Computed values

r²SCAN molecular dynamics gives the recoil ejection of TiO from the surface of initially bare TiN(100), then modified (N replaced by 2 O: 1.4 per nm²) (kick along the outward normal to the group TiO as a whole, which has 4 Ti-N and 1 Ti-O bonds to the surface and whose Ti lies 1.65 Å below the highest atom, 0.71 nm² cell at 0 K, one trajectory after a recoil of 7.51 eV) a restoring force on the TiO group at t = 170.93 fs of 0.26 eV/Å.